C15 HfCo<sub>2</sub> (space group Fd-3m), (331) slab by r²SCAN → surface formation energy 2.57 J m-2
BaSeF (space group Cmce), (210) surface by r2SCAN+rVV10 → surface formation energy 0.57 J m-2